Computed values

Task: estimate the HSE06 result for a Ni substitutional on Pt (site 3 of 5) in Pt7Cu5 (space group C2) (substituted fraction x = 1/21).
Answer: electronic density of states near the Fermi level (within about 0.4 eV) 0.587 states/eV per atom

Q: What does HSE06 give for a neutral Au-on-Ag antisite (site 1 of 2) in PdAuAg6 (space group P-6m2) (24 atoms/cell)?
A: The electronic density of states near the Fermi level (within about 0.4 eV) is 0.235 states/eV per atom.

Task: estimate the PBEsol result for a neutral Ta-on-Nb antisite in TaNbCo3Al3 (space group P4mm) (32-atom cell).
Answer: electronic density of states near the Fermi level (within about 0.4 eV) 0.827 states/eV per atom, spin polarization near EF 1.28 %, net spin magnetization integrated over the cell 1.323 μ_B and maximum site-projected spin moment 0.116 μ_B

Q: What does r2SCAN+rVV10 give for NbNiTe5 (space group P21/m)?
A: The electronic density of states near the Fermi level (within about 0.4 eV) is 0.324 states/eV per atom.

Task: estimate the HSE06 result for a neutral O interstitial defect in Ir7Pt (space group Fm-3m) (32 atoms/cell).
Answer: electronic density of states near the Fermi level (within about 0.4 eV) 0.790 states/eV per atom

Q: What does PBEsol give for a neutral vanadium monovacancy (site 2 of 2) in monoclinic V6C5 (space group C2/m) (33 atoms/cell)?
A: The electronic density of states near the Fermi level (within about 0.4 eV) is 0.426 states/eV per atom.

Q: What does r2SCAN+rVV10 give for In3Te4 (space group R-3m)?
A: The electronic density of states near the Fermi level (within about 0.4 eV) is 0.223 states/eV per atom.

Q: What does r2SCAN give for RuCo2AlC (space group P4/mmm)?
A: The electronic density of states near the Fermi level (within about 0.4 eV) is 0.413 states/eV per atom, the spin polarization near EF is -14.52 % and the maximum site-projected spin moment is 0.900 μ_B.

Task: estimate the r2SCAN+SOC result for VPd6Cu5 (space group C2/m).
Answer: electronic density of states near the Fermi level (within about 0.4 eV) 0.578 states/eV per atom

Task: estimate the optB86b-vdW result for a neutral Cu monovacancy (site 4 of 5) in NiCu7 (space group P2/m) (32 atoms/cell).
Answer: electronic density of states near the Fermi level (within about 0.4 eV) 0.464 states/eV per atom

Q: What does HSE06 give for PdCoO2 delafossite?
A: The electronic density of states near the Fermi level (within about 0.4 eV) is 0.080 states/eV per atom.

Task: estimate the HSE06 result for a Br substitutional on S in Pt2AgS4 (space group I41/amd) (substituted fraction x = 1/16).
Answer: electronic density of states near the Fermi level (within about 0.4 eV) 0.265 states/eV per atom

Q: What does optPBE-vdW give for Hg on a lattice site in In (space group I4/mmm) (substituted fraction x = 1/32)?
A: The electronic density of states near the Fermi level (within about 0.4 eV) is 0.472 states/eV per atom.

Q: What does HSE06 give for Ag6Cu3Al2In (space group C2/m)?
A: The electronic density of states near the Fermi level (within about 0.4 eV) is 0.253 states/eV per atom.

Task: estimate the HSE06 result for a Ni substitutional on Cu in Mg2IrCuO6 (space group R3) (substituted fraction x = 1/4) (remark: doubtful: the cells may be in different spin or electronic states, so their differences needn't come from the stated change).
Answer: electronic density of states near the Fermi level (within about 0.4 eV) 0.005 states/eV per atom

Q: What does TM give for a Ru substitutional on In in damiaoite (PtIn2) (substituted fraction x = 1/16)?
A: The electronic density of states near the Fermi level (within about 0.4 eV) is 0.430 states/eV per atom.

Task: estimate the r2SCAN result for Sr2MgRh4Ge3 (space group P-4m2).
Answer: electronic density of states near the Fermi level (within about 0.4 eV) 0.408 states/eV per atom

Q: What does PBEsol give for Ca2CoC (space group I-42d)?
A: The electronic density of states near the Fermi level (within about 0.4 eV) is 0.604 states/eV per atom.

Task: estimate the r2SCAN+SOC result for ordered Sn0.5Si2.5Ge2C (space group P1).
Answer: electronic density of states near the Fermi level (within about 0.4 eV) 0.166 states/eV per atom

Task: estimate the HSE06 result for NbMn4In (space group F-43m).
Answer: electronic density of states near the Fermi level (within about 0.4 eV) 0.161 states/eV per atom, spin polarization near EF 15.45 % and maximum site-projected spin moment 4.080 μ_B

Task: estimate the HSE06 result for an Y substitutional on La in LaTiPO (space group P4/nmm) (substituted fraction x = 1/8).
Answer: electronic density of states near the Fermi level (within about 0.4 eV) 0.328 states/eV per atom

Task: estimate the PBEsol result for ordered MgSe0.5S2.5 (space group C2/c).
Answer: electronic density of states near the Fermi level (within about 0.4 eV) 0.369 states/eV per atom

Task: estimate the LDA result for NiCo3Al2 (space group P4/mmm).
Answer: electronic density of states near the Fermi level (within about 0.4 eV) 1.040 states/eV per atom, spin polarization near EF -43.03 % and maximum site-projected spin moment 0.816 μ_B

Task: estimate the HSE06 result for a neutral Co monovacancy (site 5 of 7) in PdCo7Si2Ge2 (space group Pm) (24 atoms/cell).
Answer: electronic density of states near the Fermi level (within about 0.4 eV) 0.218 states/eV per atom, spin polarization near EF 7.01 %, net spin magnetization integrated over the cell 17.05 μ_B and maximum site-projected spin moment 1.800 μ_B

Task: estimate the r2SCAN result for an Y substitutional on Gd in GdPd2In (space group Fm-3m) (substituted fraction x = 1/8).
Answer: electronic density of states near the Fermi level (within about 0.4 eV) 0.533 states/eV per atom, spin polarization near EF 1.90 %, net spin magnetization integrated over the cell 50.99 μ_B and maximum site-projected spin moment 7.110 μ_B

Task: estimate the HSE06 result for a neutral Ge monovacancy (site 2 of 3) in ordered TiNbSi1.25Ge0.75 (space group Pm) (32 atoms/cell).
Answer: electronic density of states near the Fermi level (within about 0.4 eV) 0.470 states/eV per atom

Task: estimate the PBEsol result for FeCo3Ga4 (space group P4/mmm).
Answer: electronic density of states near the Fermi level (within about 0.4 eV) 0.685 states/eV per atom, spin polarization near EF -9.88 %, shear modulus (VRH average) 95.63 GPa, aggregate Young's modulus Y (VRH) 247.6 GPa, elastic constant C11 281.7 GPa and elastic constant C12 167.4 GPa

Q: What does HSE06 give for a N substitutional on C in Sc3CP (space group Cmcm) (substituted fraction x = 1/6) (remark: doubtful: the average over energy may be far from the value at the Fermi level itself, and can even change the other way)?
A: The electronic density of states near the Fermi level (within about 0.4 eV) is 0.495 states/eV per atom.

Q: What does HSE06 give for Ni2CuAl (space group I4/mmm)?
A: The electronic density of states near the Fermi level (within about 0.4 eV) is 0.233 states/eV per atom.

Task: estimate the PBEsol result for an Al substitutional on Zn (5-fold site) in Sr2ScPt4Zn3 (space group C222) (substituted fraction x = 1/9) (remark: doubtful: it relaxed to a cell whose proportions differ from the given one's by over 8%).
Answer: electronic density of states near the Fermi level (within about 0.4 eV) 0.431 states/eV per atom

Task: estimate the r2SCAN result for Ag substituting for Mn (next to 4 Co and 4 Mn) in inverse Heusler Mn2CoGa (space group F-43m) (1 in 16).
Answer: electronic density of states near the Fermi level (within about 0.4 eV) 0.402 states/eV per atom, spin polarization near EF -4.98 %, net spin magnetization integrated over the cell 63.82 μ_B and maximum site-projected spin moment 3.752 μ_B

Q: What does HSE06 give for TaCrGaC (space group P-3m1)?
A: The electronic density of states near the Fermi level (within about 0.4 eV) is 0.334 states/eV per atom.